Simulation summary

crystal	space group	method	result
C12H30I4N2	#12	r2SCAN+rVV10	electron mass (at 2° from a) 3.3 m_e; electron mass (along b) 28 m_e
C23H14O3	#2	r2SCAN+rVV10	formation energy -0.1 eV/atom
NaCl3	Pm-3n	DFT (r2SCAN)	volume 20 Å³/atom
K3InU3S8	#166	r2SCAN+rVV10	theoretical band gap with spin-orbit coupling 0.00 eV
ScI2Cl	#12	r2SCAN+rVV10	energy above hull 21 meV/atom; cohesive energy 3.88 eV/atom; density 3.91 g/cm³; formation energy with spin-orbit coupling -1.762 eV/atom
CaYPt4	F-43m	DFT (r2SCAN)	bulk modulus 164 GPa
Hf3MnCo8	#160	DFT (r2SCAN)	states at the Fermi level per eV per atom of its element (Hf 5d) 0.53; states at the Fermi level per eV per atom of its element (Mn 3d) 0.30; states at the Fermi level per eV per atom of its element (Co 3d) 0.90
Sr3MgPt3	Cmcm	DFT (r2SCAN)	states at the Fermi level 0.40 per eV per atom
AcPtI	P-3m1	r2SCAN+rVV10	shear modulus 10.6 GPa; Young's modulus 28.4 GPa; Poisson ratio 0.34; density 8.73 g/cm³; hydrostatic bulk modulus 26.5 GPa; universal anisotropy index 1.7
Th2Rh5Ge2	#123	DFT (r2SCAN)	unscreened plasma energy of free electrons 3.30 eV; least unscreened plasma energy over polarisations 2.75 eV; lowest plasmon 13.62 eV; sunlight absorbed by an opaque piece 43 %; daylight through a 10 nm film 22 %; width of hyperbolic range 0.00 eV
BaLaNiNbO6	P1	r2SCAN+U	field gradient Vzz (Ba) -6.67 ×10²¹ V/m²; field gradient's asymmetry (Ba) 0.28; quadrupole coupling size (Ba) 38.0 MHz; highest NQR line (Ba) 19.3 MHz; field gradient Vzz (La) -10.0 ×10²¹ V/m²; field gradient's asymmetry (La) 0.20
BaMn3(CO3)4	R32	r2SCAN+U	Curie Weiss temperature -13 K
RbPbO2	#2	DFT (r2SCAN)	theoretical least direct gap with spin-orbit coupling 2.22 eV
C30H24MnN4O8	#2	r2SCAN+rVV10 shifted to the HSE06 gap	theoretical onset above band gap 0.08 eV; onset of direct absorption at 10 per μm 4.82 eV; direct absorption at 589 nm 0.00 per μm; efficiency of an ideal solar cell 0.5 μm thick by direct absorption 4.2 %
TaMnRuAl	#99	DFT (r2SCAN)	mean Bader basin volume (Ta) 14.2 Å³; mean Bader basin volume (Mn) 14.6 Å³; mean Bader basin volume (Ru) 20.7 Å³; mean Bader basin volume (Al) 8.2 Å³
Ca3Au3Ga2	#63	DFT (r2SCAN)	states at Fermi level with spin-orbit coupling 0.51 per eV per atom
PuOCl	#166	r2SCAN+rVV10 shifted to the HSE06 gap	refractive index at long wavelengths 2.03; electronic permittivity 4.13; refractive index at 589 nm 2.12; birefringence at long wavelengths 0.161; birefringence at 589 nm 0.247; Abbe number 11
C14H10Cu2N6O	#7	hybrid DFT (HSE06)	theoretical least direct gap 2.20 eV; theoretical band gap with spin-orbit coupling 2.15 eV
Fe3Co2	#166	DFT (r2SCAN)	shear modulus 106 GPa; Young's modulus 270 GPa; Poisson ratio 0.27; density 8.27 g/cm³; hydrostatic bulk modulus 193 GPa; universal anisotropy index 0.53
Ra2ZnN2	I4/mmm	r2SCAN shifted to the HSE06 gap	refractive index at long wavelengths 2.47; electronic permittivity 6.11; refractive index at 589 nm 2.74; birefringence at long wavelengths 0.547; birefringence at 589 nm 0.340; onset of direct absorption at 1 per μm 1.56 eV
Pd15In4Bi	#123	DFT (r2SCAN)	formation energy -0.4 eV/atom
Mg2Al3Ge	#166	DFT (r2SCAN)	permittivity at 633 nm (ε1) -31; permittivity at 633 nm (ε2) 33
CsGdMgTe3	#63	r2SCAN+rVV10	sizes of spin moments (with spin-orbit coupling, Gd) 7.00 μB
BaRuF6	#2	DFT (r2SCAN)	mean spins with what they induce (Ru) 2 μB
Ba2YAg5Se6	#12	hybrid DFT (HSE06)	theoretical band gap 1.9 eV
Fe2NiPt8	C2/m	DFT (r2SCAN)	sizes of spin moments (with spin-orbit coupling, Fe) 3.42 μB; sizes of spin moments (with spin-orbit coupling, Ni) 0.98 μB; sizes of spin moments (with spin-orbit coupling, Pt) 0.31 μB; net spin moment (with spin-orbit coupling) 9.95 μB per formula unit
KFeH4P4O14	P-1	r2SCAN+U+rVV10	electron density of states mass 26 m_e; effective density of conduction states at 300 K 3.3e+21 per cm³; distance to the next conduction band of its spin 0.03 eV; hole mass 39 m_e; hole mass within layers 48 m_e; hole density of states mass 12 m_e
TlIn4Cl5	#87	r2SCAN+rVV10	formation energy -1.0 eV/atom
CmAuAl4Ge2	#166	DFT (r2SCAN)	resistivity times mean free path along worst axis 139 ×10⁻¹⁶ Ω m²; spin polarisation of current 28 %
LaMgGe	#129	DFT (r2SCAN)	field gradient Vzz (La) 6.03 ×10²¹ V/m²; field gradient's asymmetry (La) 0.00; quadrupole coupling size (La) 30.0 MHz; highest NQR line (La) 6.44 MHz; field gradient Vzz (Mg) -0.42 ×10²¹ V/m²; field gradient's asymmetry (Mg) 0.00
Nb2CTeSe	P3m1	r2SCAN+rVV10	field gradient Vzz (C) 0.21 ×10²¹ V/m²; field gradient's asymmetry (C) 0.00; field gradient Vzz (Te) -21.3 ×10²¹ V/m²; field gradient's asymmetry (Te) 0.00; field gradient Vzz (Se) -6.43 ×10²¹ V/m²; field gradient's asymmetry (Se) 0.00
HfTiCSe	#160	DFT (r2SCAN)	colour CIELAB (L*) 69; colour CIELAB (a*) 4; colour CIELAB (b*) 6; colour CIELAB (C*) 7